DFT results

r2SCAN predicts that Li3CoNi3Al7 (space group R3m) has a magnetic moment of 0.0 μ_B/atom.

r2SCAN gives Hf₆TcH (space group I4̄m2) an atomic volume of 19 Å^3/atom.

r2SCAN+D4 gives NbI₃ (space group P6₃/mcm) a theoretical smallest direct band-gap energy Eg,dir of 0.28 eV.

r2SCAN gives Pd₂OCl₂ (space group I4₁/amd) an electron band mass of 1.75 m_e.